bismuth manganese scandium oxide BiMn2ScO6 (space group #146) / DFT (r2SCAN) / maximum local spin moment 4.102 μ_B
strontium tin selenide SrSnSe3 (space group #194) / DFT (PBEsol) / near-Fermi-level density of states (DOS, window half-width ≈ 0.2 eV) 0.456 states/eV per atom
Nb8CN7 (space group C2/m), +1% uniaxial strain along [100] / PET-OMAD-S (machine-learned potential) / mean atomic volume 10.5 Å³ per atom
zinc oxide ZnO, two-dimensional structure / PBE+D4+U / E_vac − E_CBM 3.12 eV
chromium silicide CrSi2 (space group #181), [0001] axis strained uniaxially by +1.2% / rSCAN / electron effective mass 0.89 m0 [measured: unstrained CrSi2 (C40, P6222): electron mass = 7 m_e (density-of-states, approximate)]
Se (space group #26), pressurized to 1.5 GPa / SCAN (remark: doubtful: it includes the strain energy of another functional's geometry) / enthalpy with the P3121 phase taken as zero 157.0 meV/atom
cobalt palladium silicide CoPdSi2 (space group #123) / DFT (PBEsol) / near-Fermi-level density of states (DOS, window half-width ≈ 0.2 eV) 0.654 states/eV per atom / mean Fermi velocity ⟨vF⟩ 4.249 10⁵ m/s
PtGeSeTe (space group #123) / DFT (PBEsol) / θD from elastic constants 260.7 K
Ti2Fe4SnC (space group P4/mmm), -2.4% biaxial strain in the (100) plane / PET-OMat-S (machine-learned potential) / mean atomic volume 11.6 Å³ per atom
zinc cadmium oxide ZnCdO2 (space group #123), +3.6% biaxial strain parallel to (100) / DFT (r2SCAN) / mean atomic volume 12.0 Å³ per atom
EuMnSb2 (space group I4/mmm) / PET-OMat-S (machine-learned potential) (remark: not the ground state) / elastic stiffness c44 25.34 GPa
copper selenide Cu2Se (space group #225), using the Cu2S cell parameters / DFT (PBE) / average nearest-neighbour interatomic distance 2.424 Å / average Se-site bond length (8 nearest neighbors) 2.424 Å